Calculated properties

Crystal; Symmetry; Case; Theory; Result
CuCrO4; P21, #4; -; r²SCAN+U+rVV10; density 4.33 g/cm³
ZrSi2N4; P63/mmc; no spin; DFT-r2SCAN; "density 4.29 g/cm³; cohesive energy 6.03 eV/atom"
Mn35Sb2O40; P-1, #2; -; r²SCAN+U; "density 5.31 g/cm³; energy above competing phases 51 meV/atom"
Cs2Bi2Ta2WO12; C2/m, #12; -; r²SCAN+rVV10; "density 7.40 g/cm³; energy above competing phases 75 meV/atom; cohesive energy 5.84 eV/atom"
Hf6Zr8Pd7; I4/mmm, #139; -; DFT-PBEsol; "density 10.51 g/cm³; energy above competing phases 35 meV/atom; states at Fermi level 0.67 per eV per atom"
RbFeAs2O7; P21/c, #14; -; r²SCAN+U; density 4.04 g/cm³
Mg15Sn16GeBP31; P1, #1; -; r²SCANh; "density 3.51 g/cm³; energy above competing phases 41 meV/atom"
Ti7W6O30; P3; -; DFT-r2SCAN; "density 6.01 g/cm³; energy above competing phases 74 meV/atom; cohesive energy 6.58 eV/atom; states at Fermi level 0.22 per eV per atom"